When an O atom (bonded to 2 In and 1 Zn; 3.97 Å from the defect) at an O vacancy (charge +2; the missing O was bonded to 2 In and 1 Zn; nearest metals Zn at 2.0 Å, In at 2.0 Å, In at 2.6 Å, Ga at 3.1 Å and Ga at 3.2 Å) in non-crystalline InGaZnO₄ formed by cooling at 270 kelvin per picosecond is calculated with HSE06 on r2SCAN geometries (remark: such values missed their lab check; a learned potential made the glass), the ¹⁷O NMR quadrupolar coupling parameter C_Q is 3.49 MHz.